Simulation summary

Compound; Symmetry; Case; Theory; Remark; Specific surface energy [J m⁻²]; measured
Al2 Cl3 Ga2 P3 (100) surface; C2, No. 5; 20.5 Å film; PBEsol; -; 0.49; -
intermetallic FePt2Ni4 (11-20) surface; R-3m, No. 166; 4.0 Å film; EAM (force field); -; 2.47; -
intermetallic CoAuAgGa (110) surface; P4mm, No. 99; 8.2 Å film; vdW-DF-C09; doubtful: it includes the strain energy of another functional's geometry; 1.61; -
C1 Hf2 N2 Zr1 (001) surface; I4/mmm, No. 139; 20.8 Å film; PBEsol; doubtful: it includes the strain energy of another functional's geometry; 1.49; -
ordered Ta0.5Nb0.5N (10-10) surface; P-3m1, No. 164; 7.6 Å film; PBEsol; doubtful: it includes the strain energy of another functional's geometry; 2.55; -
HgZnSe2; P3m1; (11-20) surface, 8.3 Å film; PBE; doubtful: it includes the strain energy of another functional's geometry; 0.15; -
InGaMgO4; R3m; (11-20) surface, 5.0 Å film; MACE-MPA-0 (machine-learned potential); -; 1.11; -
potassium nitrate phase IV (010) surface; -; 10.6 Å film; r2SCAN+rVV10; doubtful: it includes the strain energy of another functional's geometry; 0.41; -
IrPd2NiGe2 (iridium palladium nickel germanide); P-4m2, No. 115; (001) face, 12.9 Å film; SevenNet-0 (machine-learned potential); -; 0.95; -
intermetallic CoFe (010) surface; Amm2, No. 38; 6.0 Å film; EAM (force field); -; 1.77; -
PtCo2Si6 (platinum cobalt silicide); Immm, No. 71; (001) face, 5.7 Å film; PBEsol; -; 1.94; -
ordered TiSi0.5Ge1.5 (100) surface; C2, No. 5; 8.7 Å film; PW91; doubtful: it includes the strain energy of another functional's geometry; 1.33; -
Mg3SSe2; P3m1; (11-20) surface, 8.3 Å film; rSCAN; doubtful: it includes the strain energy of another functional's geometry; 0.55; -
Cd4SSe3; Cm; (010) surface, 4.3 Å film; PET-OMAD-S (machine-learned potential); -; 0.29; -
TiVO4 (titanium vanadium oxide); P-421m, No. 113; (100) face, 4.6 Å film; vdW-DF-cx; doubtful: it includes the strain energy of another functional's geometry; 1.13; -
B27 iron monoboride (001) surface; -; 6.0 Å film; SevenNet-0 (machine-learned potential); -; 2.58; -
Hf5ZrN6 (hafnium zirconium nitride); C2/m, No. 12; (100) face, 9.7 Å film; PBEsol; doubtful: it includes the strain energy of another functional's geometry; 3.15; -
L11 PtPd (11-20) surface; -; 9.8 Å film; PET-OMat-S (machine-learned potential); -; 1.75; -
Hg3 Se1 Te2 (11-20) surface; P3m1, No. 156; 9.1 Å film; PET-OMat-S (machine-learned potential); -; 0.08; -
rock-salt ZrC; Fm-3m; (110) surface, 5.0 Å film; PBE; -; 3.33; ZrC (Fm-3m): mean surface energy = 0.9 J/m²
YAgTe2 (yttrium silver telluride); P-421m, No. 113; (100) face, 6.9 Å film; MACE-MPA-0 (machine-learned potential); -; 0.30; -
scheelite-type NaO4I (001) surface; -; 8.8 Å film; PBEsol; -; 0.20; -
tantalum(V) oxide (010) surface; Cmmm, No. 65; 19.5 Å film; PBEsol; -; 0.75; -
intermetallic Ti2Ag (001) surface; I4/mmm, No. 139; 6.0 Å film; EAM (force field); -; 1.64; -